When GeAs4Se7 in #164 is calculated with r2SCAN+rVV10, the compression modulus is 42 GPa.
We ran r2SCAN with spin–orbit coupling on BaSr2Sb2 in #164 and found that its valence-band spin splitting is 0.00 meV, its spin-splitting coefficient αVB is 0.00 eV Å, its spin-orbit-induced spin splitting in the conduction band is 0.00 meV and its conduction band spin splitting parameter αc is 0.00 eV Å.
When C8H8N2OS in P-1 is calculated with r2SCAN+rVV10, the per-atom electron population of the occupied C(2p) states is 2.6, the C 2p-band center vs. VBM (occupied states) is -5.77 eV, the per-atom electron population of the occupied H(1s) states is 0.6, the H 1s-band center vs. VBM (occupied states) is -6.59 eV, the per-atom electron population of the occupied O(2p) states is 4.2 and the O 2p-band center vs. VBM (occupied states) is -5.42 eV.
When RbTlV2O6 in #15 is calculated with r²SCAN, the ⟨V_Bader⟩(Rb) is 24.9 Å³, the ⟨V_Bader⟩(Tl) is 30.4 Å³, the ⟨V_Bader⟩(V) is 7.9 Å³ and the ⟨V_Bader⟩(O) is 18.6 Å³.